{"compound": "ordered PtCoGe0.5Si1.5", "space_group": "Pm", "method": "DFT (r2SCAN)", "avg. NN distance at the Co site (10 neighbors) [Å]": 2.529}